Computed values

We ran r2SCAN+rVV10 on cubic Pd(110) on a cubic ThTe(110) substrate and found that its work of separation per unit area is 4.24 J m⁻², its minimum atom–atom distance between film and substrate is 2.68 angstrom and its contact potential difference (CPD) is 2.27 eV. When Fm-3m YN(100) on R-3c Ga2O3(10-11) is calculated with r2SCAN+rVV10, the work of separation per unit area is 1.65 J m⁻², the minimum atom–atom distance between film and substrate is 1.93 angstrom and the interface dipole barrier is -1.95 eV.